Calculated properties

Within HISS, SnGe5N8 (space group F-43m, No. 216) is found to have a theoretical minimum vertical band gap of 3.987 eV.